Computed values

compound  space group  system  method  result
Ca2PN3  Cmce, orthorhombic  -  optPBE-vdW  calculated min. direct gap 2.723 eV
In2W3O12  Pbcn  -  AM05  calculated min. direct gap 4.436 eV
MgCd2Hg2Te5  Imm2  -  HSE  calculated min. direct gap 1.077 eV
C38H40Cl6N6O2S2  P-1, triclinic  -  RS-DDH  calculated min. direct gap 1.533 eV
La2YIn3Se6  C2/m  -  HSE  calculated min. direct gap 1.880 eV; harmonic mean of the directional hole effective masses 0.248 mₑ
C13H12N2O2  P-1  at 2 GPa  DFT-LDA  calculated min. direct gap 2.012 eV
LiLa2O3H  Immm, orthorhombic  sheared by +4.5% between the [100] and [010] axes  DD-RSH-CAM  calculated min. direct gap 4.692 eV
Zn3PbHg2S6  P1, triclinic  fixed Zn3CdHg2S6 cell  TASK  calculated min. direct gap 2.258 eV
PbCdSnTe3  P3m1, trigonal  (0001) plane strained biaxially by +1.2%  r²SCAN  calculated min. direct gap 0.780 eV
BaSc2Te4O12  P-1, triclinic  -  HSE  calculated min. direct gap 4.956 eV
Rb2AsGeH  P2_1/m, monoclinic  -  r²SCAN  calculated min. direct gap 0.545 eV
KLiNb2O6  R3  -  DD-r²SCANH  calculated min. direct gap 6.917 eV